DFT results

FeCo4Ni in P3m1, (11-20) surface, 4.9 Å film
functional: HSE12
remark: doubtful: the cells may differ in a second way, such as a distortion that only some of them made, so their differences needn't come from the stated change
DOS within ~0.2 eV of EF: 0.187 states/eV per atom
spin polarization near the Fermi level: 35.15 %

Sc3SeS2 in Immm, (001) surface, 11.1 Å film
functional: MS-B86bl
DOS within ~0.2 eV of EF: 0.517 states/eV per atom

YRh3P(100) surface in I4mm, No. 107, 3.9 Å thick film
functional: r²SCAN+SOC
DOS within ~0.2 eV of EF: 0.498 states/eV per atom

Mn2FeAs in F-43m, No. 216
functional: DFT-LDA
DOS within ~0.2 eV of EF: 0.840 states/eV per atom
Fermi velocity averaged over the Fermi surface: 1.657 10⁵ m/s
spin polarization near the Fermi level: 91.22 %
maximum site-projected spin moment: 2.491 μB

ThAu2In, (110) slab, approximately 12 Å thick, with Pd on the outermost Au sites
functional: GGA-PBEsol
DOS within ~0.2 eV of EF: 0.534 states/eV per atom

Ni3In4 in C2/m, (110) surface, 7.8 Å film
functional: r²SCAN+rVV10
remark: doubtful
DOS within ~0.2 eV of EF: 0.672 states/eV per atom

Co2ZnAl3(101) surface in P4/mmm, No. 123, 5.5 Å thick film
functional: GGA-PBEsol
DOS within ~0.2 eV of EF: 0.696 states/eV per atom
spin polarization near the Fermi level: -20.65 %
maximum site-projected spin moment: 0.631 μB

full-Heusler ScAu2Al
functional: rev-vdW-DF2
DOS within ~0.2 eV of EF: 0.455 states/eV per atom
Fermi velocity averaged over the Fermi surface: 7.023 10⁵ m/s

NiV2S4(010) surface in C2/m, No. 12, 7.9 Å thick film
functional: DFT-LDA
DOS within ~0.2 eV of EF: 0.760 states/eV per atom

NbMoSi in Pnma, (001) surface, 16.1 Å film
functional: SCAN+rVV10
DOS within ~0.2 eV of EF: 0.737 states/eV per atom

ordered Sn0.5Ge0.5(0001) surface in P63/mmc, No. 194, d_slab = 21.2 Å, hydrogen termination
functional: TM
DOS within ~0.2 eV of EF: 0.022 states/eV per atom

SmRh2Ge2 in I4/mmm
functional: PBEsol+U
DOS within ~0.2 eV of EF: 0.450 states/eV per atom
spin polarization near the Fermi level: 28.66 %
maximum site-projected spin moment: 5.661 μB